crystal, space group, case, functional, volume [Å³/atom]
rhombohedral In2Al5As6P, No. 160, -, PET-OMAD-S (machine-learned potential), 24.0
cubic Sc3ZnN, No. 221, -, r²SCAN, 16.9
tetragonal Si2CGe, No. 115, external pressure of 2.5 GPa, PET-MAD-S 1.6 (machine-learned potential), 14.7
monoclinic Bi4SSeTe4, No. 8, -, r2SCAN+D3(BJ), 32.3